DFT results

crystal, space group, functional, mean density of states in a window of roughly ±0.4 eV centred on EF [states/eV per atom]
tetragonal Nb2MoWSe10, P-4m2, PBEsol, 0.506